With HISS, we obtain for the As–vacancy pair (E center) (V$_\text{Si}$–As$_\text{Si}$) in Si (net magnetization 1 μB (q = 0), 0 μB (q = -1)) (remark: the spin is unsure; this method missed its lab check) an acceptor ionization energy (0/-1) of 1.16 eV and a (0/-1) CTL below the CBM of 0.26 eV.

Calculations on the aqueous cleavage of the Si-Si bond of SiH(OH)-SiH2 in the ring SiH(OH)(SiH2)3 (a cluster model of amorphous silicon) by OH⁻ (3 additional explicit water molecules, 1 M etchant, associative mechanism) with DLPNO-CCSD(T)/CBS//B3LYP-D4 plus ωB97M-V/SMD solvation (remark: this method missed its lab check) yield a largest free energy barrier at 25 °C measured from the reactants or any preceding minimum of 57.7 kJ mol⁻¹ and a log10 of the pseudo-first-order Eyring rate constant per bond in s⁻¹ at 25 °C and 1 mol/L etchant of 2.7.

Calculations on Pd migration by the vacancy mechanism in Rh [Fm-3m] (path: the lowest for long-range travel, on Rh's site, paired with a vacancy of Rh) with r2SCAN (remark: a rival form or path lies close; the same calculation in PBEsol missed its lab check) yield a lowest principal value of the migration dipole tensor, P$_{saddle}$ − ⟨P$_{ground}$⟩ with the ground state averaged over its orientations (positive when it dilates the lattice) of -0.5 eV, an intermediate principal value of the saddle-point elastic dipole tensor relative to the orientation-averaged ground state (positive = expansive) of 2.8 eV and a largest principal value of the saddle-point elastic dipole tensor relative to the orientationally averaged ground-state dipole tensor (positive for lattice expansion) of 13.6 eV.

With HSE06 + Boltzmann transport with a constant mean free path, we obtain for LuPtIn [P-62m] (r2SCAN structure) (remark: the same calculation in r2SCAN missed its lab check; so anisotropic that a polycrystal's value can lie far from the mean) a 1/(e·abs(mean R$_H$)) at 295 K of 2.88 ×10²² cm⁻³ and a Hall mobility at 295 K normalized to a 1 nm mean free path of 1.45 cm2/V·s.